First-principles data

r2SCAN meta-GGA gives KTlIrF₆ (P3̄1c) a 5d-projected electron count per Ir site in the occupied bands of 6.4, a mean energy of the filled iridium 5d states measured from the valence band edge of -3.24 eV, a 2p-projected electron count per F site in the occupied bands of 5.6 and a mean energy of the filled fluorine 2p states measured from the valence band edge of -4.55 eV.
r2SCAN meta-GGA gives Ba₄MgSi₂N₆ (Fddd) a conduction-band effective mass along a of 0.57 mₑ, an electron effective mass along c of 0.80 mₑ and an electron effective mass along b of 1.8 mₑ.
r2SCAN+rVV10 predicts that NiGaTe (R3̄m) has an imaginary part of the interband dielectric function at 3 eV of 12 and an imaginary part of the interband dielectric function at 5 eV of 9.2.
r2SCAN meta-GGA gives ZrMnGa₂ (P4/mmm) an imaginary part of the interband dielectric function at 3 eV of 15 and an imaginary part of the interband dielectric function at 5 eV of 11.
r2SCAN meta-GGA gives CsRhF₄ (P1̄) an elastic stiffness constant C11 of 57.8 GPa, an elastic stiffness constant C12 of 14.7 GPa, an elastic stiffness constant C13 of 14.9 GPa, an elastic stiffness constant C22 of 23.8 GPa, an elastic stiffness constant C23 of 19.0 GPa and an elastic stiffness constant C33 of 36.3 GPa.
r2SCAN meta-GGA gives YAu6Sn (C2/m) a ⟨q_Bader⟩(Y) of 1.85 e, a ⟨q_Bader⟩(Au) of -0.44 e and a ⟨q_Bader⟩(Sn) of 0.79 e.
r2SCAN meta-GGA gives Lu(SeO₃)F (P2₁/m) (remark: elastically unstable) an elastic stiffness constant C46 of -16.3 GPa.
r2SCAN meta-GGA gives LaMnAgGe₂ (I4̄m2) an electric field gradient Vzz at La of 3.02 ×10²¹ V/m², an EFG asymmetry (La) of 0.00, an absolute value of eQV_zz/h at the lanthanum nucleus of 15.1 MHz, a highest nuclear quadrupole resonance frequency of lanthanum of 3.23 MHz, an electric field gradient Vzz at Mn of -2.08 ×10²¹ V/m² and an EFG asymmetry (Mn) of 0.00.
r2SCAN+U shifted to the HSE06 gap predicts that CoIn(BO₃)₂ (R3̄) has an ordinary index no at 589 nm (E ⊥ c) of 2.09 and a refractive index n in the crystallographic c direction at λ = 589 nm of 1.93.
r2SCAN+rVV10 predicts that ordered NaSr₀.₅Ca₀.₅Cl₃ (R3) has an absolute value of eQV_zz/h at the calcium nucleus of 0.281 MHz and a highest nuclear quadrupole resonance frequency of calcium of 0.060 MHz.
r2SCAN meta-GGA predicts that TiCoPtZn (F4̄3m) (remark: metallic, and in good metals electrons carry most of the heat) has an electronic thermal conductivity at 300 K from the Wiedemann–Franz law (PBEsol) of 19 W/(m·K), a B/G ratio of 2.50, a speed of sound (longitudinal) of 5.04 km/s, a shear sound velocity of 2.57 km/s, an average elastic wave velocity vm of 2.88 km/s, a characteristic Debye temperature Θ of 359 K and a lower limit of lattice thermal conductivity of 0.99 W/(m·K).
r2SCAN meta-GGA predicts that Sc₇Sb (Fm3̄m) has an elastic stiffness constant C11 of 80.5 GPa, an elastic stiffness constant C12 of 50.7 GPa and an elastic stiffness constant C44 of 48.8 GPa.